Simulation summary

Within PBE0-D3(BJ), the gas-phase reaction GeMe(NMe2)3 → GeMe(NMe2)2 + NMe2 is found to have a reactant Ge-N distance to the leaving group of 1.837 angstrom, a cumulative Wiberg-Mayer bond order of the leaving ligand to the remaining fragment of 0.82, a relaxed stretching force constant of the bond being broken of 303 N/m, a net charge on the dissociating ligand in the undissociated reactant from Bader analysis of -0.56 e and a De to unrelaxed fragments of 315 kJ/mol.
the gas-phase reaction GeMe3(NSi2H6) → GeMe3 + NSi2H6 (NSi2H6: disilylamido) was studied in PBE0-D3(BJ), where its reactant Ge-N distance to the leaving group equals 1.872 angstrom, its cumulative Wiberg-Mayer bond order of the leaving ligand to the remaining fragment equals 0.79, its relaxed stretching force constant of the bond being broken equals 285 N/m, its net charge on the dissociating ligand in the undissociated reactant from Bader analysis equals -0.61 e and its De to unrelaxed fragments equals 418 kJ/mol.